According to DFT (PBEsol), WRh7 [Fm-3m] has a mean density of states in a window of roughly ±0.4 eV centred on E_F of 1.046 states/eV per atom.

At the DFT (r2SCAN) level, Sb incorporated on the P sublattice in LaRhP [No. 109] (site fraction 1/10) shows a mean density of states in a window of roughly ±0.4 eV centred on E_F of 0.544 states/eV per atom.

According to vdW-DF-C09, Ba₆RhSb₂ [No. 157] has a mean density of states in a window of roughly ±0.4 eV centred on E_F of 0.784 states/eV per atom.

At the hybrid DFT (HSE06) level, LaYMn₄Si₄ [No. 123] shows a mean density of states in a window of roughly ±0.4 eV centred on E_F of 0.351 states/eV per atom, a spin polarisation of the electronic states near the Fermi level of -32.08 % and a largest local magnetic moment (spin contribution) of 3.808 μB.

According to DFT (r2SCAN), a neutral vacancy on the Nb sublattice in Ti₂NbMn₃ [No. 123] (calculated in a cell of 24 atoms) (remark: doubtful) has a mean density of states in a window of roughly ±0.4 eV centred on E_F of 0.884 states/eV per atom, a spin polarisation of the electronic states near the Fermi level of -50.24 %, a cell spin magnetic moment of 14.03 μB and a largest local magnetic moment (spin contribution) of 2.685 μB.

According to hybrid DFT (HSE06), NaCl-type gallium monotelluride has a mean density of states in a window of roughly ±0.4 eV centred on E_F of 0.346 states/eV per atom.

According to DFT (PBEsol), Bi incorporated on the Ti sublattice (site 2 of 2) in titanium trialuminide [No. 139] (25% Bi doping) has a mean density of states in a window of roughly ±0.4 eV centred on E_F of 0.380 states/eV per atom.

At the HISS level, Ti substituting for Ta in TaW7 [P-4m2] (1 in 4) shows a mean density of states in a window of roughly ±0.4 eV centred on E_F of 0.437 states/eV per atom.